Computed values

1. Y$_3$SbTe$_2$ (P-3m1, trigonal), on the lattice of In3SbTe2: GGA-PBEsol phonon-induced electrical resistivity parallel to the basal plane at 300 K 32.45 micro-ohm cm, c-axis electron-phonon resistivity at 300 K 31.13 micro-ohm cm, e-ph coupling constant 0.496, 300 K electron mean free path 5.044 nm
2. Ti3SiN2 (P63/mmc): rev-vdW-DF2 average DOS within approximately ±0.4 eV of the Fermi level 0.404 states/eV per atom